Computed values

r²SCAN+SOC run on La2Rh2Ag [P2/m, #10], ε_biax = +1.2% in the (001) plane finished: N(E) within ~0.2 eV of EF = 0.552 states/eV per atom
PBEsol run on La2S3 [Pnma] finished: calculated band gap = 0.8 eV; vs measured: La2S3 (phase not stated): band gap = 2.7 eV
HSE06 run on LaCu2BiO2Se2 [P4mm], +0.5% biaxial strain in the (100) plane (remark: without LO-TO splitting) finished: highest optical phonon frequency at Γ = 440 cm^-1
r2SCAN run on Al4N3Sb [Pmm2, #25] finished: formation enthalpy = -0.9 eV per atom